Computed values

| formula | space group | theory | conduction-band density of states effective mass [mₑ] | hole DOS mass [mₑ] | smallest splitting between the lowest and next conduction bands near the conduction band minimum [eV] | lightest principal electron mass [mₑ] | electron effective mass in the heaviest direction [mₑ] | splitting between the spin-up and spin-down conduction band minima [eV] |
|---|---|---|---|---|---|---|---|---|
| La₂ThHfO₇ | Cmcm, #63 | r2SCAN+rVV10 | 0.92 | 5.67 | 0.24 | 0.65 | 1.93 | 0.00 |
| Li2ZnGeS4 | Pmn21 | r2SCAN | 0.66 | 2.06 | 0.06 | 0.27 | 0.87 | 0.00 |